First-principles data

BEEF-vdW on rev-vdW-DF2 geometries gives an ordered monolayer of the thiol C12H26S (R-SH → RS* + ½ H2, R = dodecyl) on clean aluminum (111) surface (Γ = 4.15 molecules nm⁻², 2/cell) (remark: not checked against measurements) a work function Φ of the uncoated substrate of 4.27 eV.